| compound | symmetry | system | method | remark | result |
|---|---|---|---|---|---|
| amorphous In-Ga-Zn oxide (In:Ga:Zn = 2:1:3) | - | In atom (neighbours O at 2.17, 2.18, 2.20, 2.20, 2.20 and 2.26 Å; nearest metal Zn at 3.16 Å; 5.67 Å from the defect) at an O vacancy holding one H (charge 0; as H on metal; the missing O was bonded to 2 In and 1 Zn; nearest metals Zn at 1.8 Å, In at 2.1 Å, In at 2.3 Å, In at 3.4 Å and Zn at 3.4 Å) | LAK on r2SCAN geometries | not checked against measurements; a learned potential made the glass; it may ionize in a larger cell; the isotropic part lacks core polarization; this form is never the stable one in HSE06 | isotropic ¹¹⁵In HFCC 77.0 MHz; smallest-magnitude eigenvalue of the In-115 hyperfine matrix 74.0 MHz; ¹¹⁵In hyperfine coupling tensor principal component (intermediate in magnitude) 74.0 MHz; strongest principal hyperfine coupling to the indium-115 nucleus 83.0 MHz |
| monoclinic HfO2 | - | interstitial Na diffusion, path: the lowest for long-range travel within one plane, charge +1 | r2SCAN | a rival form or path lies close; not checked against measurements | migration volume ΔVm = ∂Em/∂P 1.4 Å3; strain derivative of the migration barrier for biaxial strain in the (001) plane (tensile positive) -176 meV/%; dE_m/dε (uniaxial stress ∥ [100], tensile ε > 0) 8 meV/% |
| hydroxylated α-cristobalite SiO2(101) with 4.9 single silanols per nm² | - | reaction O-W(NtBu)2(NMe2)* + H2O → O-W(NtBu)2(OH)* + HNMe2 (co-reactant's ligand exchange; following O-H* + W(NtBu)2(NMe2)2 → O-W(NtBu)2(NMe2)* + HNMe2; the grafted W is bonded to one O of the surface), periodic surface cell, 1.63 nm² | ωB97M-V//r2SCAN+rVV10 | r2SCAN+rVV10 missed its lab check on barriers | ΔE‡ (from the adsorbed state) 0.63 eV; energy of the transition state above the separated reactants -0.04 eV; backward barrier from the adsorbed products 0.79 eV; overall activation energy, largest rise from any state to a later one, with desorption included 0.93 eV |
| the gas-phase dissociation BO → B + O | - | - | PBE0-D3(BJ)//ωB97X-D3(BJ) | not checked against measurements | bond cleavage energy at 0 K 8.33 eV |
| Si(100)-(2×1), with one H on each dimer atom | - | etch step (*Si)2(*SiH)SnF + HF(g) → (*Si)2SnF2 + *SiH2 (HF breaking the Sn-Si dimer bond; Sn in place of the reacting Si atom), 1.18 nm² cell | r2SCAN+rVV10 | - | bond length d_Sn–F in the product for the bond formed in the reaction 1.94 angstrom; bond length d_Si–H in the product for the bond formed in the reaction 1.49 angstrom |
| Mn at the Cu(111)/TaN(0001) coincidence interface with Ta-terminated WC-type TaN | - | one solute per 0.66 nm² of interface, lattice-matched at 4:3 surface cells with a 30° twist, mismatch strain of -0.6% and -0.6% taken up by TaN | r2SCAN | this method missed its lab check; an idealized interface, with no sites tried inside the TaN; the host has moments that may be an artifact; the conductor would break within itself first | Rice-Wang strengthening energy per solute atom (positive = strengthening, negative = embrittling), solute remaining on the Cu surface -0.10 eV; W_sep(segregated) − W_sep(clean), solute on the Cu free surface -0.02 J/m² |
| the gas-phase reaction Mo(NEt2)6 → Mo(NHEt)(NEt2)5 + C2H4 | - | - | transition-state theory on ωB97M-V//PBE0-D3(BJ) | not checked against measurements; the program warned about an electronic state; a species has a lower, rearranged form | log10 of the high-pressure-limit rate constant in s⁻¹ at 200 °C -16.3; log10 of the high-pressure-limit rate constant in s⁻¹ at 300 °C -11.0; log10 of the high-pressure-limit rate constant in s⁻¹ at 400 °C -7.3 |
| gaseous YBr2(NH2) | - | name: amidodibromoyttrium | binary-encounter-Bethe (BEB) theory on Hartree-Fock orbitals with an ωB97M-V threshold | not checked against measurements; Hartree-Fock's electronic state may differ from DFT's | peak electron-impact total ionization cross section (TICS) 14.7 Å²; position of the maximum in the electron ionisation cross-section 65 eV |
| non-crystalline In-Zn oxide of metal composition In:Zn = 1:3 | - | O atom (bonded to 2 In and 2 Zn; 3.27 Å from the defect) at interstitial H (charge -1; as H on metal; nearest metals Zn at 1.7 Å, Zn at 1.7 Å, Zn at 2.9 Å, In at 2.9 Å and Zn at 3.1 Å) | r2SCAN | such values missed their lab check; a learned potential made the glass; usually not the lowest form at this charge | ¹⁷O C_Q 2.99 MHz; electric-field-gradient (EFG) asymmetry η 0.18 |
| In/Ta-substituted SrTiO3 in the perovskite structure (1 Ti-site In and 1 Ti-site Ta per 4 f.u.) | - | most favorable arrangement found, cell and ions relaxed, space group P1, pseudo-cubic axes with a ≤ b ≤ c, monodomain fixed-strain response at 0 K | LDA | the same calculation in r2SCAN+rVV10 missed its lab check; a very soft mode makes the permittivity uncertain along one axis; the cell is polar, so this may be a frozen ferroelectric's response; omits the quantum motion that keeps real SrTiO3 non-polar | static relative permittivity εr (lowest principal value) 65.4; intermediate principal value of the static permittivity tensor 97.9; static relative permittivity εr (maximum principal value) 162 |
| amorphous In-Ga oxide (In:Ga = 3:1) | - | Ga atom (neighbours O at 1.91, 1.91, 1.92 and 1.93 Å; H at 1.68 Å; nearest metal Ga at 3.21 Å; 1.68 Å from the defect) at interstitial H (charge -1; as H on metal; nearest metals Ga at 1.7 Å, In at 1.7 Å, Ga at 2.6 Å, In at 2.9 Å and In at 3.4 Å) | r2SCAN ΔSCF | not checked against measurements; a learned potential made the glass; usually not the lowest form at this charge; includes a lasting rearrangement of the glass; without the cell's charged background, about 0.2 eV higher per unit of positive charge | Ga 2p core-level binding energy shift relative to the Ga average in the defect-free film -0.25 eV |
| Zr | No. 194 | interstitial H diffusion | PBEsol on rescaled r2SCAN geometries | the same calculation in r2SCAN missed its lab check on activation energies | activation barrier for 3D migration neglecting zero-point vibrational energy 0.43 eV; 3D diffusion barrier with r2SCAN zero-point correction 0.47 eV |